Rh1 Ru2(001) surface in No. 63, 10.7 Å film | WC | N(E) within ~0.2 eV of EF 1.320 states/eV per atom